Calculated properties

Crystal  Case  Method  Result
gaseous Nb(SiMe3)F4⁺  doublet, rearranged, cation of: tetrafluoro(trimethylsilyl)niobium  ωB97X-D3(BJ)  net Hirshfeld charge on the Nb atom 1.18 e; minimum Hirshfeld atomic charge q(F) -0.22 e; most positive Hirshfeld charge on a single F atom -0.12 e; Hirshfeld ρs(Nb) 0.85; least positive Hirshfeld spin population of any fluorine atom 0.01; highest Hirshfeld spin population among the fluorine atoms 0.08
gaseous Nb(tBu)F4  name: (tert-butyl)tetrafluoroniobium  ωB97X-D3(BJ)  net Hirshfeld charge on the Nb atom 1.01 e; tBu group charge (Hirshfeld) -0.01 e; minimum Hirshfeld atomic charge q(F) -0.26 e; most positive Hirshfeld charge on a single F atom -0.24 e